Calculated properties

## ZnMnCl4, 2D form
PBE+U results
net moment: 0.8 μB/atom

## L10 NiFe [P4/mmm], (101) surface, 6.2 Å film
PBEsol results
net moment: 1.7 μB/atom

## Heusler Ni2MnSb(110) slab, 6.3 Å film
r²SCAN results
net moment: 1.2 μB/atom

## Mn2BaAs2(101) slab [I4/mmm], 3.7 Å film
AM05 results
remark: not the ground state
net moment: 1.3 μB/atom

## Nb, (001) slab, about 12 Å thick, with Mo for the outermost Nb
r2SCAN+rVV10 results
remark: doubtful
net moment: 0.2 μB/atom

## NaCl-type CeTe(001) slab, 6.2 Å film
PBEsol results
net moment: 0.6 μB/atom

## CoCu3 [Pm-3m], (111) surface, 8.2 Å film
PBEsol results
net moment: 0.3 μB/atom

## Al2CoMn(110) slab [P4/mmm], 7.9 Å film
PBEsol results
net moment: 0.7 μB/atom

## CoMnBe2 [Fm-3m]
PBEsol results
net moment: 0.8 μB/atom

## NiPdMn2, (110) slab, about 8 Å thick (on the ordered crystal's own axes), with Cr for the outermost Mn
PBE results
net moment: 2.1 μB/atom

## CrBr3, 2D form
HSEsol results
net moment: 0.8 μB/atom

## VTaO4 [Cmmm], (100) surface, 6.6 Å film
PBEsol results
net moment: 0.3 μB/atom